trigonal Sc2MgFeRh2 (space group P-3m1) by GGA-PBEsol → net spin moment 0.2 μ_B/atom
orthorhombic Sr2Ag2O3 (space group Fdd2) by HSE → net spin moment 0.0 μ_B/atom
tetragonal Ti2RuCu2 (space group I4/mmm) by DFT-LDA → net spin moment 0.0 μ_B/atom
orthorhombic Y2Cr2S5 (space group Pna21) by r²SCAN+rVV10 → net spin moment 0.0 μ_B/atom
tetragonal NaAg2Cu2Fe5Se10 (space group I-4) by r²SCAN → net spin moment 0.0 μ_B/atom
cubic Na2Si (space group Fd-3m) by r²SCAN → net spin moment 0.0 μ_B/atom
monoclinic La2Co2S5 (space group P21/c) by r²SCAN+rVV10 (remark: the magnetic order is undecided) → net spin moment 0.0 μ_B/atom
tetragonal PtO2(NO2)(NO3) (space group P42) by r²SCAN+rVV10 → net spin moment 0.0 μ_B/atom
Zn3Ti2N4 (space group P-4m2) by r²SCAN → net spin moment 0.0 μ_B/atom
CuPI5 (space group P-1) by r²SCAN+rVV10 (remark: the magnetic order is undecided) → net spin moment 0.0 μ_B/atom
RbSmGaH7 (space group I4/mmm) by r²SCAN (remark: 4f moments left out) → net spin moment 0.0 μ_B/atom
trigonal Li2SrCr2Se5 (space group P3m1) by r²SCAN (remark: the magnetic order is undecided) → net spin moment 0.6 μ_B/atom